Simulation summary

inverse spinel MgIn2S4 (Imma) was studied in HSE, where its calculated direct band gap equals 2.04 eV. Within HSE, WSe2 (P-6m2) is found to have a calculated direct band gap of 2.00 eV. When WSe2 (2H, P63/mmc) is measured, the smallest direct gap is 1.78 eV (single crystal, 117 K, A exciton series limit, n = 2 to 5, thickness above 200 nm, exciton absorption series). Within HSE, CaAl2O4 (Fd-3m) is found to have a calculated direct band gap of 6.32 eV and a mass density of 3.50 g/cc. When CaAl2O4 (monoclinic, P21/c) is measured, the density is 2.98 g/cm³ (298 K). Na2CdSiSe4 (I-42m) was studied in r2SCAN+rVV10, where its calculated direct band gap equals 2.45 eV.